r2SCAN molecular dynamics run on AlF3, F knock-on, α-AlF3 (PKA with 2 bonded Al), 176 atoms, 0 K, recoil ~3° off [10-10], angle to closest bond 49°, closest approach of the path 0.3 Å to the F atom 5.0 Å ahead finished: greatest kinetic energy of any other atom (after a recoil of 11.9 eV) = 3.3 eV, greatest kinetic energy of any other atom (after a recoil of 14.3 eV) = 4.3 eV, greatest kinetic energy of any other atom (after a recoil of 17.2 eV) = 5.7 eV, greatest kinetic energy of any other atom (after a recoil of 20.6 eV) = 7.2 eV, greatest kinetic energy of any other atom (after a recoil of 24.8 eV) = 9.3 eV, greatest kinetic energy of any other atom (after a recoil of 27.1 eV) = 10.5 eV
r2SCAN molecular dynamics run on Si2N2O, N knock-on, sinoite structure, c < b < a, PKA bonded to 3 Si, 200-atom supercell, 0 K, recoil along [-0.36 -1 0.1], 69° from the direction to a bonded neighbor, impact parameter 0.2 Å with the O atom 4.1 Å ahead finished: greatest kinetic energy of any other atom (after a recoil of 11.9 eV) = 1.1 eV, greatest kinetic energy of any other atom (after a recoil of 14.3 eV) = 1.3 eV, greatest kinetic energy of any other atom (after a recoil of 15.7 eV) = 1.3 eV, greatest kinetic energy of any other atom (after a recoil of 17.2 eV) = 0.4 eV